Q: What does binary-encounter-Bethe (BEB) theory on G0W0 levels//ωB97X-D3(BJ) give for gaseous FeI3 (name: iron triiodide) (remark: not checked against measurements)?
A: The total electron-impact ionization cross section at 70 eV is 19.2 Å², the total electron-impact ionization cross section at 100 eV is 17.8 Å², the total electron-impact ionization cross section at 200 eV is 13.4 Å², the total electron-impact ionization cross section at 500 eV is 7.67 Å² and the total electron-impact ionization cross section at 1000 eV is 4.62 Å².

Q: What does r2SCAN-D4//ωB97X-D3(BJ) give for the gas-phase ligand exchange Pt(acac)2 + SiH(CH3)3 → PtH(acac) + Si(CH3)3(OC(CH3)(CHC(CH3)(O))) (acac: acetylacetonate) (remark: not checked against measurements)?
A: The enthalpy of the singlet transition state for step 2 of 2 relative to the separated reactants at 298 K is 44.1 kJ/mol.

Task: estimate the r2SCAN+rVV10 result for the etch step (*O)2SiCl2 + HCl(g) → (*O)SiCl3 + *OH (HCl breaking the Si-O back bond; once the site has reacted with 1 HCl) on α-cristobalite SiO2(101) surface with 4.9 single silanols/nm² (1.63 nm² cell) (remark: this method missed its lab check on barriers).
Answer: activation barrier relative to the adsorbed reactants 1.81 eV, ΔETS vs. isolated reactants 1.37 eV and reverse activation barrier 0.67 eV

Q: What does DFT (PBEsol) give for the band of the symmetric C-H stretch of CH3 bonded to Al (one mode per cell) at the reacting site after the step AlMe3 → AlMe2* + Me* on uncovered (111) face of rhodium (1.0 nm² cell) (remark: the product may have lower forms)?
A: The mean bond length ⟨r⟩ of the stretching bonds is 1.104 angstrom.

Q: What does rev-vdW-DF2 give for the reaction Co(CH2CHCH2)(CO)3* → Co(CO)3* + CH2CHCH2* on Co/Si-terminated CoSi(100) precovered with 15.4 H per nm² (1.56 nm² cell) (remark: this method missed its lab check on clean surfaces' barriers; DFT didn't follow the whole path)?
A: The Ea,app (from the gas-phase reactant) is -0.08 eV and the transition-state energy relative to that on the clean surface, both referenced to the gas phase is 0.75 eV.

Q: What does HSE06-D3(BJ)//r2SCAN+rVV10 with a ωB97M-V cluster correction give for the etch step (*Si)(*SiH)2SiH + H2O(g) + NH3(g) → (*Si)(*SiH)2Si(OH) + H2(g) + NH3(g) (H2O replacing H, with NH3 as the proton's relay) on hydrogen-terminated silicon (110) with one Si-H bond per top-layer atom (1.25 nm² cell) (remark: not checked against measurements)?
A: The total binding energy of the two coadsorbed reactants relative to the free molecules and surface (negative if bound) is -0.56 eV, the reaction energy from separated reactants to separated products is -0.55 eV, the energy of the adsorbed products relative to the separated reactants is -0.65 eV and the energy required to desorb both gaseous products is 0.09 eV.

Q: What does PBEsol ΔSCF on r2SCAN geometries give for a Lu atom occupying a Hf lattice site neighboring an O vacancy (Lu_Hf–V_O) in monoclinic hafnium oxide (space group P2_1/c) (charge -1, on the O site with 4 Hf at 2.14 to 2.25 Å, atom: Lu with 6 O at 2.14 to 2.29 Å, part of the defect) (remark: such values missed their lab check, which had only other elements)?
A: The Lu 4d BE shift referenced to the lutetium-on-hafnium defect with charge -1 is -0.14 eV.

Q: What does LDA on r2SCAN+rVV10 geometries give for a slab model of the monoclinic ZrO2 (-111) surface (P21/c, free-standing, 6 cation layers) (bare, doped with 2 Ga for Zr and 1 O vacancy per 44 Å² cell, dopants in the second cation layer) (remark: not checked against measurements)?
A: The energy of solution per Ga ion, β-Ga2O3 taken up, monoclinic ZrO2 given off is 1.021 eV per Ga and the E_vac offset change vs. undoped film (dopant-side face − far face) is 0.11 eV.

Q: What does r2SCAN+rVV10 give for an N atom (bonded to 3 H, and to Si of the surface) of intact adsorbed NH3 on clean β-Si3N4(10-10) surface (coverage 0.76 per nm²)?
A: The N–H bond length is 1.02 angstrom, the distance from adsorbate N to the bonded surface Si atom is 1.90 angstrom and the vertical position with respect to the top non-H surface atom prior to adsorption is 2.1 angstrom.

Q: What does r2SCAN meta-GGA give for (10-10) cleavage through a layer of substitutional Ge on Al sites in AlN (aluminum nitride) (space group P6_3mc) (wurtzite structure, 1.62 Ge per nm² or 1 per 4 primitive cells of the plane, neutral cell, cut between atomic planes 1.79 Å apart, with Al and N outermost on both sides) (remark: on a k-mesh that may miss the band edges)?
A: The theoretical bandgap after rigid cleavage with the two halves far apart is 0.98 eV.

Q: What does HSE06 hybrid DFT give for an O vacancy with added 2 H near the interface of amorphous Al2O3 on ZnO(11-20) (0.5 Å into the amorphous Al2O3 from interface 1) (remark: one site in one model)?
A: The spin-only total magnetic moment of the supercell, charge state +2 is 0.00 μB.

Task: estimate the optB88-vdW//rev-vdW-DF2 result for the reaction SiH3Cl* → SiH2Cl* + H* on Si-terminated C54-TiSi2(111) precovered with 3.7 N(CH3)2 per nm² (1.36 nm² cell) (remark: the same calculation in rev-vdW-DF2 missed its lab check on clean surfaces' barriers; the layer rearranges into a higher form than its reference, and a lower one may exist; no saddle, as the path falls straight to the products).
Answer: ΔE from the separately adsorbed products to the top of the proposed path 0.42 eV

Q: What does r2SCAN+rVV10 give for one Kr atom in amorphous-phase SnO2 (remark: not checked against measurements; a learned potential made the glass)?
A: The E(host + gas) − E(host) − E(free gas) at the most stable site (median of 5 cells) is 2.33 eV and the ZPE-corrected solution energy at the most stable site (relative to the free gas, negative if bound, median of 5 cells) is 2.35 eV.

Task: estimate the LAK on r2SCAN geometries result for an O atom (bonded to 4 Zn; 2.99 Å from the defect) at interstitial H (charge -1; as a hydroxyl; nearest metals Zn at 2.3 Å, Zn at 2.5 Å, Zn at 2.5 Å, Zn at 2.6 Å and Zn at 2.9 Å) in amorphous oxide with a metal composition of In:Ga:Zn = 1:1:4 (remark: such values missed their lab check; a learned potential made the glass; metals trap two of the electrons, and in HSE06 such forms are almost never as stable as charge +1; includes a lasting rearrangement of the glass).
Answer: ¹⁷O quadrupolar coupling constant C_Q -1.18 MHz

Task: estimate the HISS result for an Ir atom occupying a Zn lattice site (Ir_Zn) in wurtzite zinc oxide (net spin 0 μB at charge +3 and 1 μB at charge +2) (remark: the carrier changes its orbital on the way; from an extrapolated curve; such barriers missed their lab check, and real ones can be far lower).
Answer: classical electron trapping barrier from configuration-coordinate potential energy curves, defect charge +3 before capture 0.22 eV

Task: estimate the HSE06 on r2SCAN+rVV10 geometries result for AbA BcB-stacked Janus bilayer MoSSe (Se-Mo-S/S-Mo-Se) (at -2% biaxial strain, sites lettered from the bottom, anions in capitals) (remark: not checked against measurements).
Answer: E_VBM(Γ) − E_vac (top side) -5.238 eV, VBM weight on layer 1 from the bottom 48 %, VBM weight on layer 2 from the bottom 52 %, vacuum-aligned CBM at fractional position 0.53 along Γ→K (top-side vacuum reference) -3.553 eV, layer-projected weight of the conduction band minimum (CBM) on layer 1 from the bottom 60 % and layer-projected weight of the conduction band minimum (CBM) on layer 2 from the bottom 40 %